1. Cd2BiSbO6 (R-3), on the lattice of Zn2BiSbO6: r2SCAN+D3(BJ) total (electronic + ionic) dielectric constant 24.1
2. ZrO2 (P42/nmc): r2SCAN+D3(BJ) total (electronic + ionic) dielectric constant 49.2 [observed: static permittivity = 26 (tetragonal, ceramic, 298 K, at 100 kHz)]